Computed values

Within PBEsol, orthorhombic GaAlB2As4 [Amm2, No. 38] is found to have an incompressibility of 97 GPa.